compound, case, functional, remark, total electron impact ionisation cross-section at 8 eV [Å²], total electron impact ionisation cross-section at 10 eV [Å²], total electron impact ionisation cross-section at 12 eV [Å²], total electron impact ionisation cross-section at 15 eV [Å²], total electron impact ionisation cross-section at 20 eV [Å²], total electron impact ionisation cross-section at 30 eV [Å²]
gaseous Ge(dmae)2, name: bis(2-dimethylaminoethoxo)germanium, binary-encounter-Bethe (BEB) theory on G0W0 levels//ωB97X-D3(BJ), not checked against measurements, 0.144, 0.923, 2.54, 6.02, 13.8, 25.2
gaseous LuI2, name: lutetium diiodide, binary-encounter-Bethe (BEB) theory on G0W0 levels//ωB97X-D3(BJ), not checked against measurements, 0.109, 0.420, 2.54, 5.74, 9.52, 13.7
gaseous CoCp(C2Me2)(CO), name: (2-butyne)(carbonyl)(cyclopentadienyl)cobalt, binary-encounter-Bethe (BEB) theory on Hartree-Fock orbitals with an ωB97M-V threshold, not checked against measurements; its ionization threshold is unsure, 0.133, 0.814, 1.96, 3.81, 8.40, 16.1
gaseous Mo(CO)2(NO), name: dicarbonyl(nitrosyl)molybdenum, binary-encounter-Bethe (BEB) theory on G0W0 levels//ωB97X-D3(BJ), not checked against measurements, 0.122, 0.953, 1.98, 3.30, 6.39, 10.9
gaseous TaCl(OEt), name: chloro(ethoxo)tantalum, binary-encounter-Bethe (BEB) theory on G0W0 levels//ωB97X-D3(BJ), not checked against measurements; a ground state's spin is unsure; spin-contaminated, 0.234, 1.15, 2.02, 4.18, 7.87, 12.7
gaseous ZrF(NMe2), name: (dimethylamido)fluorozirconium, binary-encounter-Bethe (BEB) theory on G0W0 levels//ωB97X-D3(BJ), not checked against measurements; a ground state's spin is unsure, 0.658, 1.63, 2.62, 4.18, 7.29, 11.5
gaseous As(NEtMe)2(OH), name: bis(ethylmethylamino)(hydroxy)arsine, binary-encounter-Bethe (BEB) theory on Hartree-Fock orbitals with an ωB97M-V threshold, not checked against measurements, 0.00540, 0.442, 1.13, 2.95, 8.08, 16.2
gaseous InMe(acac), name: (acetylacetonato)(methyl)indium, binary-encounter-Bethe (BEB) theory on G0W0 levels//ωB97X-D3(BJ), not checked against measurements, 0.145, 0.672, 1.66, 3.78, 8.65, 15.8